Calculated properties

TASK run on η2-AlCu (remark: not checked against measurements) finished: product of resistivity and mean free path along the a axis, (ρλ)_xx, constant-λ model = 15.1 ×10⁻¹⁶ Ω m², resistivity–mean free path product ρλ, yy component along b, constant-λ approximation = 11.3 ×10⁻¹⁶ Ω m², ρ·λ along zz, constant mean free path = 12.1 ×10⁻¹⁶ Ω m², ρ_xz λ in the constant-mean-free-path approximation = 1.94 ×10⁻¹⁶ Ω m², product of bulk resistivity and electron mean free path, averaged over current directions, with constant mean free path = 12.5 ×10⁻¹⁶ Ω m²
DFT (r2SCAN) run on tetragonal Li2Ca2Ta3O10 (lithium calcium tantalum oxide) in I4/mmm, r2SCAN structure finished: ρ₀λ product along a (constant mean free path approximation) = 29.4 ×10⁻¹⁶ Ω m², ρλ along the c axis at constant λ = 1170 ×10⁻¹⁶ Ω m², product of bulk resistivity and electron mean free path ρ_0λ (constant λ, conductivity averaged over directions) = 43.5 ×10⁻¹⁶ Ω m²
LAK run on AlB2-type MgB2 (remark: not checked against measurements) finished: ρ₀λ product along a (constant mean free path approximation) = 8.79 ×10⁻¹⁶ Ω m², ρλ along the c axis at constant λ = 10.9 ×10⁻¹⁶ Ω m², product of bulk resistivity and electron mean free path, averaged over current directions, with constant mean free path = 9.41 ×10⁻¹⁶ Ω m²
TASK run on AuGa2 in Fm-3m (remark: not checked against measurements) finished: product of bulk resistivity and electron mean free path, ρ₀λ, for constant mean free path = 11.1 ×10⁻¹⁶ Ω m²
r2SCAN + spin-orbit coupling run on monoclinic ordered Zr0.5Ti0.5Te2 in P2/m, r2SCAN structure, axes b < c < a (remark: without dispersion, so weakly bound layers or chains may lie too far apart) finished: product of bulk resistivity and electron mean free path ρ_0λ (constant λ, conductivity averaged over directions) = 52.8 ×10⁻¹⁶ Ω m²
r2SCAN + spin-orbit coupling run on L12 Pd3Ti in Pm-3m, r2SCAN structure finished: product of bulk resistivity and electron mean free path, ρ₀λ, for constant mean free path = 31.8 ×10⁻¹⁶ Ω m²
LAK run on orthorhombic Ba-Pb compound Ba3Pb5 in Cmcm, r2SCAN structure, axes b < a < c finished: ρ₀λ product along a (constant mean free path approximation) = 47.3 ×10⁻¹⁶ Ω m², resistivity–mean free path product for transport along b, constant-λ approximation = 34.9 ×10⁻¹⁶ Ω m², ρλ along the c axis at constant λ = 35.9 ×10⁻¹⁶ Ω m², product of bulk resistivity and electron mean free path ρ_0λ (constant λ, conductivity averaged over directions) = 38.6 ×10⁻¹⁶ Ω m²
DFT (r2SCAN) run on tetragonal Sc-Ru-In compound Sc2RuIn in P4/mmm (remark: not checked against measurements) finished: ρ₀λ product along a (constant mean free path approximation) = 23.4 ×10⁻¹⁶ Ω m², ρλ along the c axis at constant λ = 12.4 ×10⁻¹⁶ Ω m², product of bulk resistivity and electron mean free path, averaged over current directions, with constant mean free path = 18.1 ×10⁻¹⁶ Ω m²
r2SCAN + spin-orbit coupling run on tetragonal Sr-Sn compound Sr5Sn3 in I4/mcm, r2SCAN structure (remark: the structure isn't fully relaxed; its Fermi surface is small, so slight doping could change this greatly) finished: ρ₀λ product along a (constant mean free path approximation) = 253 ×10⁻¹⁶ Ω m², ρλ along the c axis at constant λ = 411 ×10⁻¹⁶ Ω m², product of bulk resistivity and electron mean free path ρ_0λ (constant λ, conductivity averaged over directions) = 290 ×10⁻¹⁶ Ω m²
LAK run on LaPd2Ga2 in P4/nmm, r2SCAN structure (remark: a lower, magnetic state may exist) finished: ρ₀λ product along a (constant mean free path approximation) = 9.64 ×10⁻¹⁶ Ω m², ρλ along the c axis at constant λ = 36.4 ×10⁻¹⁶ Ω m², product of bulk resistivity and electron mean free path ρ_0λ (constant λ, conductivity averaged over directions) = 12.8 ×10⁻¹⁶ Ω m²
hybrid DFT (HSE06) run on tetragonal TiCu2P (titanium copper phosphide) in I41/amd, r2SCAN structure finished: ρ₀λ product along a (constant mean free path approximation) = 15.0 ×10⁻¹⁶ Ω m², ρλ along the c axis at constant λ = 27.5 ×10⁻¹⁶ Ω m², product of bulk resistivity and electron mean free path ρ_0λ (constant λ, conductivity averaged over directions) = 17.7 ×10⁻¹⁶ Ω m²
DFT-PBEsol run on ThCr2Si2-type Rh2BaAs2, r2SCAN structure finished: ρ₀λ product along a (constant mean free path approximation) = 13.8 ×10⁻¹⁶ Ω m², ρλ along the c axis at constant λ = 15.8 ×10⁻¹⁶ Ω m², product of bulk resistivity and electron mean free path ρ_0λ (constant λ, conductivity averaged over directions) = 14.4 ×10⁻¹⁶ Ω m²
DFT (r2SCAN) run on orthorhombic Y3Os8B6 (yttrium osmium boride) in Fmmm, r2SCAN structure, axes a < b < c finished: ρ₀λ product along a (constant mean free path approximation) = 15.1 ×10⁻¹⁶ Ω m², resistivity–mean free path product for transport along b, constant-λ approximation = 17.1 ×10⁻¹⁶ Ω m², ρλ along the c axis at constant λ = 15.1 ×10⁻¹⁶ Ω m², product of bulk resistivity and electron mean free path ρ_0λ (constant λ, conductivity averaged over directions) = 15.7 ×10⁻¹⁶ Ω m²
LAK run on Nb5Ga13 in Cmmm, r2SCAN structure, axes c < a < b finished: ρ₀λ product along a (constant mean free path approximation) = 25.4 ×10⁻¹⁶ Ω m², resistivity–mean free path product for transport along b, constant-λ approximation = 49.1 ×10⁻¹⁶ Ω m², ρλ along the c axis at constant λ = 21.3 ×10⁻¹⁶ Ω m², product of bulk resistivity and electron mean free path ρ_0λ (constant λ, conductivity averaged over directions) = 28.1 ×10⁻¹⁶ Ω m²
DFT-PBEsol run on hexagonal Zr-Zn-Sn compound Zr5ZnSn3 in P63/mcm, r2SCAN structure finished: ρ₀λ product along a (constant mean free path approximation) = 39.6 ×10⁻¹⁶ Ω m², ρλ along the c axis at constant λ = 11.0 ×10⁻¹⁶ Ω m², product of bulk resistivity and electron mean free path ρ_0λ (constant λ, conductivity averaged over directions) = 21.3 ×10⁻¹⁶ Ω m²
hybrid DFT (HSE06) run on B2 RhMg (remark: not checked against measurements) finished: product of bulk resistivity and electron mean free path, ρ₀λ, for constant mean free path = 7.85 ×10⁻¹⁶ Ω m²